When substitutional hydrogen on an oxygen site, H_O, in amorphous indium gallium zinc oxide (In:Ga:Zn = 10:1:1) (mean over sites) is calculated with DD-PBE0 (remark: a learned potential made the glass; not checked against measurements; in r2SCAN it would probably ionise first at some sites), the lowest E<sub>b</sub>, metal-bound H → OH, single hop, charge +1 is 1.13 eV and the minimum one-step diffusion barrier for H hopping between metal neighbors in the +1 charge state is 1.64 eV.
We ran HSE06 hybrid DFT on vacant O site in amorphous In–Zn oxide (In:Zn = 2:1) (mean over 5 sites with 4 In around the O site) (remark: a learned potential made the glass; not checked against measurements) and found that its minimum single-hop barrier for vacancy migration, q = +2 is 0.67 eV.
We ran HSE06 hybrid DFT on H_i in low-density a-InGaZnO<sub>4</sub> (ρ = 5.24 g/cm³) (mean over 5 sites with 1 In around the site) (remark: a learned potential made the glass; not checked against measurements; in r2SCAN it would probably ionise first at some sites) and found that its minimum one-step diffusion barrier for H hopping between metal neighbors in the -1 charge state is 0.73 eV.
We ran r2SCAN meta-GGA on the V_O-2H complex in a-GaZnO with Ga:Zn = 2:1 (mean over sites) (remark: a learned potential made the glass; not checked against measurements) and found that its minimum one-step diffusion barrier for H hopping between metal neighbors in the 0 charge state is 0.84 eV, its minimum activation barrier for one-step recombination of two metal-bound H into H<sub>2</sub> at charge 0 is 1.33 eV and its lowest single-hop energy barrier to rearrangement of two cation-bound H into one cation-bound H and an OH group at net charge 0 is 1.72 eV.